Computed values

Within MACE-MPA-0 (machine-learned potential), rhombohedral ZnGeN2 (zinc germanium dinitride) [R3m] is found to have a single-crystal elastic constant C44 of 63.13 GPa, a Poisson's ratio (Hill) of 0.278, a longitudinal wave speed cL in a polycrystal of 6.618 km s⁻¹, a transverse acoustic velocity vT in polycrystalline form of 3.669 km s⁻¹ and a Debye temperature from elastic constants of 529.6 K.